DFT results

Within HSE, TTB-type K2CeNb5O15 is found to have a calculated energy gap of 1.97 eV.
Within r²SCAN, Ca2Pd6As2P3 (I4/mmm, No. 139) is found to have a calculated energy gap of 0.00 eV.
Rb3NbS4 (Pnma) was studied in HSE, where its calculated energy gap equals 3.42 eV.
Fe2HfSi (Fm-3m, No. 225) was studied in HSE, where its calculated energy gap equals 2.02 eV.
Within HSE, NaTmMgCl6 (P-31c, No. 163) (remark: 4f levels left out) is found to have a calculated energy gap of 6.71 eV.
Ba2FeNbO6 (P-3m1, No. 164) was studied in HSE, where its calculated energy gap equals 3.00 eV.
Within HSE, NaBiIn4S8 (R3m, No. 160) is found to have a calculated energy gap of 0.67 eV.
Within HSE, TlBa2TaO6 (I4/m, No. 87) is found to have a calculated energy gap of 3.78 eV.
CaMn4O8 (R-3m, No. 166) was studied in HSE, where its calculated energy gap equals 0.83 eV.
Within r2SCAN+rVV10, CsU2S4 (P2/m, No. 10) is found to have a calculated energy gap of 0.00 eV.
Within HSE, Na2ZnCl2F2 (C2/m, No. 12) is found to have a calculated energy gap of 5.94 eV.
RbBiMnTe3 (P21/m) was studied in HSE, where its calculated energy gap equals 1.96 eV.